Within HISS, ordered Hf0.5Ti3.5Mo3 (space group Pm, monoclinic) (remark: doubtful: it includes the strain energy of another functional's geometry) is found to have an excess enthalpy over a mechanical mixture of R-3m Ti4Mo3 and R-3m Hf4Mo3 of 5.756 meV atom⁻¹.